Computed values

According to HSE06+D3, C6H8B2O4 in P-1 (+1.2% biaxial strain in the (010) plane) has a longest distance from B to its first shell of neighbours of 1.560 Å and a strain normal to the (010) plane of -1.436 %.
According to HSE, monoclinic Na3BrI2 in Cm (Cm order with 50% unlike pairs) (remark: doubtful: it includes the strain energy of another functional's geometry) has an energy relative to the Imm2 order of 1.942 meV/atom.
According to HSEsol, orthorhombic Sr2Cu2O5 in Pbam (+1.2% uniaxial strain along [100]) has a volume of 12 Å³/atom.
At the PET-OMat-S (machine-learned potential) level, hexagonal TiWMo2Co12 in P-6m2 shows a volume of 11 Å³/atom.
At the GGA-PBEsol level, T′-lanthanum cuprate (+1.8% shear strain between [001] and [110]) shows a density of states within about 0.2 eV of the Fermi level of 0.143 states/eV per atom, an energy relative to the unstrained cell of 0.672 meV/atom and a shear stress of 0.854 GPa.
According to B1WC, AgGaSO in P1 (P1 order with 60% unlike pairs) (remark: doubtful: a label or description may not fit the structure that was computed) has a median energy of the optical transitions of 7.225 eV.
According to HSE, hexagonal V2MoTiN4 in P-6m2 (on the lattice of V2MoCrN4) has a density of states within about 0.2 eV of the Fermi level of 0.349 states/eV per atom, a shear modulus (Hill average) of 250.5 GPa, a Young's modulus (Hill average) of 630.9 GPa, an elastic constant C11 of 686.2 GPa, an elastic constant C12 of 309.1 GPa and an elastic constant C13 of 250.4 GPa.
According to WC, monoclinic MgMn2Hg2Te5 in Cm has a hole mass (harmonic mean over directions) of 0.141 m_e and a largest spin moment on one atom of 4.505 μB.
At the r²SCAN level, trigonal Ti3Si5C8 in P3m1 (remark: doubtful) shows a hole mass (harmonic mean over directions) of 0.703 m_e.
At the r²SCAN level, Sc8C2N2Se3S in C2/m (-4.5% biaxial strain in the (001) plane) shows a lattice constant a of 11.45 Å, a lattice constant b of 6.614 Å, a lattice constant c of 7.265 Å, a density of 4.830 g/cm³, a mean distance to the nearest neighbour of 2.362 Å and a shortest distance from N to its first shell of neighbours of 2.263 Å.
According to MACE-MPA-0 (machine-learned potential), trigonal Ag2PdAl3 in P3m1 has a bulk modulus of 78 GPa.
At the HSE06+BSE level, tetragonal MgTe (magnesium telluride) in P42/mnm (+0.5% uniaxial strain along [100]) shows a median energy of the optical transitions of 4.386 eV.
At the MACE-MPA-0 (machine-learned potential) level, tetragonal TiRh in P4/mmm (+3% shear strain between [100] and [001]) shows an energy relative to the unstrained cell of 2.013 meV/atom and a shear stress of 1.449 GPa.
At the WC level, monoclinic AlGaSSe2 in Cm (Cm order with 57% unlike pairs) (remark: doubtful: it includes the strain energy of another functional's geometry) shows an energy relative to the Cc order of -0.973 meV/atom.
At the DFT-LDA level, tetragonal Ca2Cu2BiSb in P-4m2 shows a density of states within about 0.4 eV of the Fermi level of 0.063 states/eV per atom, a shear modulus (Hill average) of 42.52 GPa, a Young's modulus (Hill average) of 105.8 GPa, an elastic constant C11 of 123.5 GPa, an elastic constant C12 of 46.27 GPa and an elastic constant C13 of 36.91 GPa.
At the HSE level, ScGaO3 in C2/c shows a theoretical smallest direct gap of 5.399 eV.